First-principles data

| Crystal | Space group | Case | Method | Remark | Electron affinity (EA) [eV] | expt. |
|---|---|---|---|---|---|---|
| θ-aluminium oxide (1 0 0) surface | - | film 11.6 angstroms in thickness | DFT-LDA | - | 3.11 | Al2O3 (amorphous): electron affinity 3 eV |
| BN | F-43m | (110) surface, 6.4 Å film | RPBE | - | 4.12 | BN (cubic, F-43m): electron affinity -0.3 eV |
| Bi2SSe2 | R-3m | 2D sheet, 2 layers thick | PBE+D3 | - | 5.32 | - |
| BeCdZnSe3 (11-20) surface | P3m1 | film 7.9 angstroms in thickness | PBEsol+D3(BJ) | - | 3.89 | - |
| GeSb2Se4 | R3m | 2D sheet, thickness 1 layer | DFT-LDA | doubtful | 5.52 | - |
| In2NP | - | film with its surfaces parallel to the (100) planes, around 8 Å in thickness, indices relative to the ordered structure's axes, outermost P exchanged for As | DFT-LDA | - | 4.56 | - |
| ordered Hf0.5Ti0.5S2 | - | neutral Hf_{Ti} in a sheet, simulation box of 36 atoms | optB86b-vdW | - | 5.74 | - |
| Pb3STe2 | P-3m1 | (10-10) surface, 15.6 Å film | HSE03 | - | 3.99 | - |
| monoclinic caustic soda (0 1 0) surface | - | film 6.7 angstroms in thickness | GGA-PBEsol | - | 1.46 | - |
| ordered Hf0.5Ti0.5O2 (1 0 0) surface | C2/m | film 15.0 angstroms in thickness | GGA-PBEsol | - | 4.06 | - |
| Li2ZnSi3 | P3m1 | (11-20) surface, 4.1 Å film | GGA-PBEsol | - | 3.49 | - |
| wurtzite cadmium(II) oxide (10-10) surface | - | film 6.2 angstroms in thickness | DFT-LDA | - | 5.63 | - |
| Ga3As2Sb (0 1 0) surface | Imm2 | film 18.8 angstroms in thickness | HSE06+D3(BJ) | - | 3.89 | - |
| ordered InSe0.5S0.5 | - | Sb_{S} in a sheet, x_Sb = 25% | RPBE | - | 5.50 | - |
| α-CdSO4 | Pmn21 | (100) surface, 6.6 Å film | PBE+D3 | - | 4.80 | - |
| ScSb3Te6 | - | 2D sheet | GGA-PBE | - | 4.42 | - |
| ordered Hf0.75Ti0.25S0.25Se1.75 | Cm | 2D sheet, thickness 1 layer | PW91 | - | 5.21 | - |
| Hf2ZrS4Se2 | C2/m | 2D sheet, thickness 1 layer | r2SCAN+D3(BJ) | - | 5.07 | - |
| Sn4SSe2Te | Pm | sheet, 2 layers | RPBE | doubtful | 3.73 | - |
| zinc-blende aluminium phosphide (1 1 0) surface | F-43m | film 17.5 angstroms in thickness | HSE06@PBE | - | 4.29 | - |
| Na3I2Br (11-20) surface | P-6m2 | film 8.6 angstroms in thickness | HSE06 hybrid DFT | - | 2.25 | - |
| gallium(III) arsenide (1 1 0) surface | - | film 6.0 angstroms in thickness | HSE03 | - | 4.68 | electron affinity 4.07 eV (single crystal, (110) face, photoelectric threshold minus gap) |
| ordered Zr0.5Ti0.5O2 (1 0 0) surface | Pmma | film 9.7 angstroms in thickness | r2SCAN+rVV10 | - | 4.06 | - |
| monoclinic silver(I) carbonate (0 0 1) surface | - | film 14.8 angstroms in thickness | r2SCAN meta-GGA | - | 5.35 | - |